Calculated properties

Os2YB2 [P4/nmm, #129] | r²SCAN | E_f -0.23 eV atom⁻¹
RbInGa2F8 [Pmmn] | HSE | calculated smallest direct band-gap energy Eg,dir 4.31 eV | bandgap calculated with spin–orbit coupling (SOC) 4.31 eV